formula; space group; theory; result
Sc6Ag5Ga; Cmmm; r²SCAN; "orbital-resolved DOS at E_F for Sc 3d (eV⁻¹ per Sc atom) 0.90; orbital-resolved DOS at E_F for Ag 4d (eV⁻¹ per Ag atom) 0.068; orbital-resolved DOS at E_F for Ga 4s (eV⁻¹ per Ga atom) 0.018; orbital-resolved DOS at E_F for Ga 4p (eV⁻¹ per Ga atom) 0.40"
WPdPt2; P4/mmm; r²SCAN; "ε″ (interband, 0.5 eV) 87; ε″ (interband, 0.75 eV) 46; ε″ (interband, 1 eV) 38; ε″ (interband, 1.25 eV) 37; ε″ (interband, 1.5 eV) 31; ε″ (interband, 2 eV) 28"
Th2CBr3; C2/m; r2SCAN+rVV10 shifted to the HSE06 gap; "refractive index extrapolated to infinite wavelength 2.81; high-frequency relative permittivity 7.87; real refractive index (589 nm) 2.17; optical birefringence (λ → ∞) 0.155; birefringence at 589 nm 0.657; direct absorption edge (α = 1 μm⁻¹) 0.84 eV"
LaAuGaAl2; Imm2; r²SCAN; DOS at the Fermi level 0.24 per eV per atom
Na2UNbO6; P4mm; r2SCAN+U; "number of 2p electrons per oxygen atom in filled states 4.8; O 2p-band center vs. VBM (occupied states) -3.05 eV"
Ag3ThBr2Cl6; C2/m; r2SCAN+rVV10; "plasma energy 1.27 eV; rms electron group velocity at E_F 1.68 ×10⁵ m/s; ρ·λ 55.6 ×10⁻¹⁶ Ω m²; minimum unscreened plasma frequency 1.05 eV; largest principal value of ω_p 1.52 eV; figure of merit ρλ along the optimal transport axis 41.0 ×10⁻¹⁶ Ω m²"
La3CoGa3Si2; P-62m; r²SCAN; "number of 4s electrons per gallium atom in filled states 1.1; band center ε_4s − E_F of occupied Ga states -6.34 eV; number of 4p electrons per gallium atom in filled states 2.0; band center ε_4p − E_F of occupied Ga states -2.98 eV; number of 3p electrons per silicon atom in filled states 2.8; band center ε_3p − E_F of occupied Si states -2.19 eV"
FeCo6Ni; Amm2; r²SCAN; "d_NN(Co–Co) 2.42 Å; minimum cobalt–nickel bond distance d_min 2.45 Å; minimum iron–cobalt bond distance d_min 2.45 Å"
SbNS2Cl6; Immm; r2SCAN+rVV10; "energy above the convex hull 72 meV per atom; cohesive energy per atom 2.70 eV atom⁻¹; density ρ 2.72 g cm⁻³; formation energy with SOC -0.531 eV atom⁻¹"
Ba2Pd4InSn3; P-4m2; r²SCAN; "ε″ (interband, 3 eV) 5.4; ε″ (interband, 5 eV) 5.9"
RbBa2TaO5; Immm; r²SCAN; energy separation ΔE to the next valence band 0.08 eV
C17H19NO3; P21; r2SCAN+rVV10; electron effective mass 24.00 m₀